Calculated properties

amorphous hydrogenated silicon with 10 at.% hydrogen content (simulated as H12Si108), reaction Si-Si + H2S → Si-SH + H-Si of one molecule with one Si-Si bond, at one 2.41 Å bond picked as typical, with the attacked Si bonded to 4 Si, and the leaving Si to 4 Si at angles of 90°, 107° and 118° to the bond by r²SCAN on r²SCAN+rVV10 geometries (remark: not checked against measurements; a learned potential made the glass; some cells of the glass have a lower form) → pre-reactive complex energy relative to the separated reactants (free molecule and empty glass) 0.73 eV
non-crystalline Ga-Zn oxide of metal composition Ga:Zn = 5:1, O atom (bonded to 2 Ga and 1 Zn; 2.74 Å from the defect) at interstitial H (charge -1; as a hydroxyl; nearest metals Ga at 2.5 Å, Ga at 2.5 Å, Ga at 2.5 Å, Zn at 2.6 Å and Ga at 3.2 Å) by r²SCAN (remark: not checked against measurements; a learned potential made the glass; metals trap two of the electrons; without the cell's charged background, about 0.2 eV higher per unit of positive charge; with the core hole its sign may differ) → initial-state O 1s core-level shift (CLS) from the mean O binding energy in the defect-free film -0.40 eV, initial-state contribution to the O 1s binding energy shift, referenced to the same atom with no defect present -0.04 eV